Within LAK on r2SCAN geometries, a Zn atom (with a share of the trapped electrons; neighbours O at 1.98, 2.05 and 2.07 Å; nearest metal In at 2.57 Å; 2.03 Å from the defect) at an O vacancy (charge 0; the missing O was bonded to 3 In and 1 Zn; nearest metals In at 1.7 Å, Zn at 2.0 Å, In at 2.5 Å, In at 2.9 Å and In at 2.9 Å) in amorphous InGaZnO4 of low density (5.53 g/cm³) (remark: such values missed their lab check; a learned potential made the glass) is found to have a quadrupole coupling C_Q of ⁶⁷Zn of 17.1 MHz and a field-gradient asymmetry η of 0.30.
A Zn atom (bonded to 4 O at 1.83 to 2.10 Å) in amorphous In-Ga-Zn oxide (In:Ga:Zn = 1:3:6) (defect-free, quenched sample 4) was studied in DFT-r2SCAN (remark: such values missed their lab check; a learned potential made the glass), where its quadrupole coupling C_Q of ⁶⁷Zn equals -27.6 MHz and its field-gradient asymmetry η equals 0.56.
Within HSE06 on r2SCAN geometries, a Zn atom (bonded to 4 O; 3.45 Å from the defect) at an O vacancy (charge +2; the missing O was bonded to 1 Ga and 2 Zn; nearest metals Zn at 2.4 Å, Ga at 2.5 Å, Zn at 2.7 Å, Zn at 3.0 Å and Zn at 3.4 Å) in amorphous In-Ga-Zn oxide (In:Ga:Zn = 5:1:3) (remark: such values missed their lab check; a learned potential made the glass; includes a lasting rearrangement of the glass) is found to have a quadrupole coupling C_Q of ⁶⁷Zn of 25.8 MHz.
Within DFT-r2SCAN, a Zn atom (with a share of the trapped electrons; neighbours O at 1.93, 2.00 and 2.08 Å; nearest metal In at 2.52 Å; 1.8 Å from the defect) at an O vacancy holding one H (charge -1; as H on metal; the missing O was bonded to 1 In, 1 Ga and 1 Zn; nearest metals Zn at 1.8 Å, In at 1.8 Å, In at 2.8 Å, In at 2.9 Å and Ga at 3.1 Å) in amorphous In-Ga-Zn oxide (In:Ga:Zn = 4:2:3) (remark: such values missed their lab check; a learned potential made the glass; metals trap two of the electrons, and in HSE06 such forms are almost never as stable as charge +1) is found to have a quadrupole coupling C_Q of ⁶⁷Zn of 15.9 MHz and a field-gradient asymmetry η of 0.49.
Within HSE06 on r2SCAN geometries, a Zn atom (bonded to 4 O; 3.51 Å from the defect) at interstitial H (charge +1; as a hydroxyl; nearest metals Ga at 2.5 Å, Ga at 2.6 Å, In at 2.9 Å, In at 3.3 Å and Zn at 3.5 Å) in amorphous indium gallium zinc oxide with an atomic ratio of In:Ga:Zn = 1:3:2 (remark: such values missed their lab check; a learned potential made the glass) is found to have a quadrupole coupling C_Q of ⁶⁷Zn of 34.5 MHz.
Within HSE06 on r2SCAN geometries, a Zn atom (bonded to 4 O at 1.90 to 2.05 Å) in amorphous In-Ga-Zn oxide (In:Ga:Zn = 2:1:1) (defect-free, quenched sample 2) (remark: such values missed their lab check; a learned potential made the glass; the sign means little, as η is near 1) is found to have a quadrupole coupling C_Q of ⁶⁷Zn of -16.4 MHz.
Within DFT-r2SCAN, a Zn atom (bonded to 4 O; 3.17 Å from the defect) at an O vacancy holding one H (charge -1; as H on metal; the missing O was bonded to 4 Zn; nearest metals Zn at 1.1 Å, Zn at 1.6 Å, Zn at 2.2 Å, Zn at 3.2 Å and Zn at 3.3 Å) in amorphous indium gallium zinc oxide with an atomic ratio of In:Ga:Zn = 1:1:4 (remark: such values missed their lab check; a learned potential made the glass; metals trap two of the electrons, and in HSE06 such forms are almost never as stable as charge +1; includes a lasting rearrangement of the glass) is found to have a quadrupole coupling C_Q of ⁶⁷Zn of 35.5 MHz and a field-gradient asymmetry η of 0.48.
A Zn atom (bonded to 4 O; 3.84 Å from the defect) at an O vacancy (charge 0; the missing O was bonded to 2 In and 2 Zn; nearest metals Zn at 1.5 Å, In at 1.9 Å, In at 2.4 Å, Zn at 2.6 Å and Zn at 3.0 Å) in amorphous In-Zn mixed oxide with a molar In-to-Zn ratio of 1:3 was studied in HSE06 on r2SCAN geometries (remark: such values missed their lab check; a learned potential made the glass; it may ionize in a larger cell; includes a lasting rearrangement of the glass), where its quadrupole coupling C_Q of ⁶⁷Zn equals 20.0 MHz.